MnRh (110) (space group No. 221); r²SCAN; surface energy 1.9 J m-2
Pt2In3 (01-11) (space group No. 164); r²SCAN; surface energy 0.9 J m-2
BaSn3S4 (001) (space group No. 6); r²SCAN; surface energy 0.4 J m-2
Mo3Mn3B8 (112) (space group No. 25); r²SCAN; surface energy 2.0 J m-2
Sm2WN4 (111) (space group No. 70); r²SCAN; surface energy 1.1 J m-2
BeTe (110) (space group No. 216); r²SCAN+rVV10; surface energy 0.6 J m-2
Ti2ZnGe3 (111) (space group No. 38); r²SCAN; surface energy 1.3 J m-2
Ba8P5H (112) (space group No. 82); r²SCAN+rVV10 (remark: may be polar); surface energy 0.6 J m-2
chalcopyrite MgGeAs2 (103); r²SCAN; surface energy 0.8 J m-2
Cs5AgO2Te (space group P4/mmm), (112) surface; r²SCAN; surface energy 0.2 J m-2
SrBi2O6 (2-1-12) (space group No. 162); r²SCAN; surface energy 0.8 J m-2
CoAl2F9 (space group P-3m1), (10-10) surface; r²SCAN; surface energy 0.6 J m-2
hP12-WB2 (20-25); r²SCAN; surface energy 2.5 J m-2
HfFeAl (space group Cmcm), (111) surface; r²SCAN; surface energy 2.3 J m-2
Ag3NiF6 (10-2) (space group No. 14); r²SCAN; surface energy 0.5 J m-2
AgInTeSe (space group I212121), (011) surface; r²SCAN+rVV10 (remark: perhaps lowered by a distortion); surface energy 0.4 J m-2
BiGeTe3 (0001) (space group No. 148); r²SCAN+rVV10; surface energy 0.1 J m-2
Mg2Sc3CrS8 (02-21) (space group No. 166); r²SCAN (remark: may be polar); surface energy 0.8 J m-2
YVFe11 (130) (space group No. 44); r²SCAN; surface energy 2.3 J m-2
Ca2GaGeN (space group P21/m), (100) surface; r²SCAN; surface energy 0.8 J m-2
MnVTe3 (2-1-12) (space group No. 163); r²SCAN; surface energy 0.4 J m-2
CuTi4Se8 (0001) (space group No. 164); GGA-PBEsol; surface energy 0.2 J m-2
pyroxene-type BiGaO3 (001); r²SCAN; surface energy 0.7 J m-2
V4Mn3Os (112) (space group No. 47); r²SCAN; surface energy 2.4 J m-2
Co3InC (space group Pm-3m), (110) surface; r²SCAN; surface energy 2.1 J m-2
TiW7 (space group P4/mmm), (102) surface; r²SCAN; surface energy 3.7 J m-2
Y3Cu2 (210) (space group No. 127); r²SCAN; surface energy 1.1 J m-2
Hg3Bi4Sb2 (100) (space group No. 2); r²SCAN+rVV10; surface energy 0.5 J m-2
V8MoCr2 (010) (space group No. 12); r²SCAN; surface energy 2.6 J m-2
Cd3SiO5 (111) (space group No. 215); r²SCAN; surface energy 0.8 J m-2
Mn6ZnGeN2 (201) (space group No. 123); r²SCAN; surface energy 1.3 J m-2
C40 TaSi2 (10-11); r²SCAN; surface energy 2.0 J m-2